First-principles data

Within r2SCAN, InO (No. 139) is found to have a density of 5.96 g/cm³ and a cohesive energy (E_coh) of 4.17 eV/atom.
In2GeSe4 (No. 186) was studied in r²SCAN+rVV10, where its density equals 5.96 g/cm³, its signed distance to the hull of all other phases (positive above) equals 46 meV atom⁻¹ and its cohesive energy (E_coh) equals 3.40 eV/atom.
Within r2SCAN, LiFe3AlSi3N8 (No. 81) is found to have a density of 4.05 g/cm³, a signed distance to the hull of all other phases (positive above) of 93 meV atom⁻¹, a cohesive energy (E_coh) of 5.31 eV/atom and an electronic density of states at the Fermi level N(E_F) of 0.51 per eV per atom.
Within r2SCAN, Ti7B10N2 (No. 166) is found to have a density of 4.71 g/cm³, a signed distance to the hull of all other phases (positive above) of 45 meV atom⁻¹, a cohesive energy (E_coh) of 6.72 eV/atom and an electronic density of states at the Fermi level N(E_F) of 0.32 per eV per atom.
Within r2SCAN, Y4Bi3O6F9 (No. 7) is found to have a density of 6.78 g/cm³, a signed distance to the hull of all other phases (positive above) of 26 meV atom⁻¹ and a cohesive energy (E_coh) of 5.49 eV/atom.
Within r2SCAN, Na2TlW2Mo2O12 (No. 134) is found to have a density of 7.12 g/cm³, a signed distance to the hull of all other phases (positive above) of 65 meV atom⁻¹, a cohesive energy (E_coh) of 5.55 eV/atom and an electronic density of states at the Fermi level N(E_F) of 0.19 per eV per atom.
Within PBEsol, Pr23Os7Tl4 (No. 186) is found to have a density of 9.29 g/cm³ and an electronic density of states at the Fermi level N(E_F) of 0.95 per eV per atom.
TaWSi4 (No. 129) was studied in r2SCAN, where its density equals 9.48 g/cm³, its cohesive energy (E_coh) equals 6.11 eV/atom and its electronic density of states at the Fermi level N(E_F) equals 0.176 per eV per atom.
Mg2Ni (No. 63) was studied in r2SCAN, where its density equals 3.63 g/cm³, its cohesive energy (E_coh) equals 2.71 eV/atom and its electronic density of states at the Fermi level N(E_F) equals 0.423 per eV per atom. In experiments on Mg2Ni (Mg2Ni type, P6222), the density is 3.46 g/cm³.
Within r²SCAN+U+rVV10, VWCl6 (P-31m) is found to have a density of 3.77 g/cm³ and a signed distance to the hull of all other phases (positive above) of 49 meV atom⁻¹.
LaBS3 (No. 33) was studied in r2SCAN, where its density equals 3.83 g/cm³, its signed distance to the hull of all other phases (positive above) equals -48 meV atom⁻¹ and its cohesive energy (E_coh) equals 5.35 eV/atom.
Within r²SCAN+rVV10, K2NaInP2 (No. 72) is found to have a density of 2.87 g/cm³, a signed distance to the hull of all other phases (positive above) of 5 meV atom⁻¹ and a cohesive energy (E_coh) of 2.71 eV/atom. When K2NaInP2 (phase not stated) is measured, the density is 2.813 g/cm³ (orthorhombic, X-ray density).
Within r²SCAN+U, Cu3ScGa2O6 (No. 12) is found to have a density of 5.66 g/cm³ and a signed distance to the hull of all other phases (positive above) of 28 meV atom⁻¹.
RhSbAs (P21/c) was studied in r²SCAN+rVV10, where its density equals 8.50 g/cm³, its signed distance to the hull of all other phases (positive above) equals -25 meV atom⁻¹ and its cohesive energy (E_coh) equals 4.46 eV/atom. As measured, RhSbAs (P21/c) has a density of 8.55 g/cm³ (arsenopyrite, 298 K).
GaO(OH) (R3m) was studied in r2SCAN, where its density equals 4.85 g/cm³, its signed distance to the hull of all other phases (positive above) equals 24 meV atom⁻¹ and its cohesive energy (E_coh) equals 4.41 eV/atom. Experiment gives GaO(OH) (phase not stated) a density of 5.23 g/cm³ (orthorhombic).
LuGeAsTe4 (No. 62) was studied in r2SCAN, where its density equals 6.20 g/cm³, its signed distance to the hull of all other phases (positive above) equals 68 meV atom⁻¹ and its cohesive energy (E_coh) equals 3.40 eV/atom.
Cs2AgAu (No. 225) was studied in r²SCAN+rVV10, where its density equals 6.14 g/cm³, its signed distance to the hull of all other phases (positive above) equals 85 meV atom⁻¹ and its cohesive energy (E_coh) equals 2.22 eV/atom.
Within r2SCAN, ScTiCN (No. 160) is found to have a density of 4.57 g/cm³, a cohesive energy (E_coh) of 6.72 eV/atom and an electronic density of states at the Fermi level N(E_F) of 0.089 per eV per atom.
Tl3VSe4 (I-43m) was studied in r2SCAN, where its density equals 6.79 g/cm³, its signed distance to the hull of all other phases (positive above) equals -64 meV atom⁻¹ and its cohesive energy (E_coh) equals 3.29 eV/atom.
Within r²SCAN+rVV10, Sr2Te5Cl2 (No. 63) is found to have a density of 5.30 g/cm³, a signed distance to the hull of all other phases (positive above) of 87 meV atom⁻¹, a cohesive energy (E_coh) of 3.43 eV/atom and an electronic density of states at the Fermi level N(E_F) of 0.23 per eV per atom.
Within r2SCAN, Ca2In2Te3 (No. 166) is found to have a density of 5.05 g/cm³ and a cohesive energy (E_coh) of 3.45 eV/atom.
Tm2CrSbO7 (Imma) was studied in r²SCAN+U, where its density equals 8.06 g/cm³ and its signed distance to the hull of all other phases (positive above) equals -1 meV atom⁻¹.
Li2AuTaTe4 (P-42m) was studied in r2SCAN, where its density equals 5.50 g/cm³, its signed distance to the hull of all other phases (positive above) equals 22 meV atom⁻¹ and its cohesive energy (E_coh) equals 3.57 eV/atom.
TlCrSnS4 (Pm) was studied in r²SCAN+rVV10, where its density equals 4.93 g/cm³, its signed distance to the hull of all other phases (positive above) equals -7 meV atom⁻¹ and its cohesive energy (E_coh) equals 3.86 eV/atom.
CaLaAlSi2 (No. 62) was studied in PBEsol, where its density equals 3.97 g/cm³, its signed distance to the hull of all other phases (positive above) equals 87 meV atom⁻¹ and its electronic density of states at the Fermi level N(E_F) equals 0.31 per eV per atom.
Within r²SCAN+rVV10, Ba4Pt2Si (I-42d) is found to have a density of 7.01 g/cm³ and a cohesive energy (E_coh) of 4.34 eV/atom.
Within r2SCAN, WFe2Zn (No. 225) is found to have a density of 11.57 g/cm³, a signed distance to the hull of all other phases (positive above) of 134 meV atom⁻¹, a cohesive energy (E_coh) of 4.57 eV/atom and an electronic density of states at the Fermi level N(E_F) of 0.28 per eV per atom.
Hf2ZrMoO (P4/mmm) was studied in PBEsol, where its density equals 11.44 g/cm³, its signed distance to the hull of all other phases (positive above) equals 40 meV atom⁻¹ and its electronic density of states at the Fermi level N(E_F) equals 0.80 per eV per atom.
Within r2SCAN, Zn(OH)2·H2O (P1) is found to have a density of 2.54 g/cm³, a signed distance to the hull of all other phases (positive above) of 31 meV atom⁻¹ and a cohesive energy (E_coh) of 3.58 eV/atom.
Within r2SCAN, Y3AlC3 (No. 62) is found to have a density of 4.99 g/cm³, a signed distance to the hull of all other phases (positive above) of 98 meV atom⁻¹ and a cohesive energy (E_coh) of 5.96 eV/atom.
Within r2SCAN, W6MoRe2O24F3 (No. 12) is found to have a density of 6.74 g/cm³, a signed distance to the hull of all other phases (positive above) of -6 meV atom⁻¹, a cohesive energy (E_coh) of 6.09 eV/atom and an electronic density of states at the Fermi level N(E_F) of 0.22 per eV per atom.
Within r2SCAN, Sc3Zr5N (No. 156) is found to have a density of 5.19 g/cm³, a signed distance to the hull of all other phases (positive above) of 75 meV atom⁻¹, a cohesive energy (E_coh) of 5.45 eV/atom and an electronic density of states at the Fermi level N(E_F) of 0.86 per eV per atom.